[ωB97X-D3(BJ)] gaseous MoO2(SiHCl2)(acac), acac: acetylacetonate (remark: a species has a lower, rearranged form): μ = 7.55 D
[ωB97X-D3(BJ)] gaseous Ru(CH3O)(CH3)(CO)2: μ = 1.27 D
[ωB97M-V without VV10//ωB97X-D3(BJ)] gaseous Hf(NiPr2)(OMe)3, name: (diisopropylamido)trimethoxohafnium: dipole moment μ = 0.37 D
[ωB97X-D3(BJ)] gaseous Sc(CH3S)Cl2: μ = 2.07 D
[ωB97X-D3(BJ)] gaseous Mo(NH2NH)F4: μ = 4.94 D
[ωB97X-D3(BJ)] gaseous Nb(CH3O)2Cl3: μ = 1.23 D
[rev-vdW-DF2] gaseous Ga(C14H23N2O2)(Me)2 (C14H23N2O2 has SMILES CC(C1=NC(C(C)C)CO1)=C1[N-]C(C(C)C)CO1), from the crystal with space group P212121, 8 formula units per primitive cell, hypothetical packing copied from the Al analogue: μ = 0.41 D, mean distance between bonded gallium and nitrogen atoms = 1.988 angstrom, mean distance between bonded gallium and carbon atoms = 1.984 angstrom
[rev-vdW-DF2] gaseous Pd(C11H21N2)(allyl) (C11H21N2 has SMILES CC(=CC(C)=NC(C)C)[N-]C(C)C), corresponding to the crystal of space group P21/c with a primitive cell of 4 formula units: μ = 0.69 D, mean distance between bonded palladium and nitrogen atoms = 2.087 angstrom, mean distance between bonded palladium and carbon atoms = 2.159 angstrom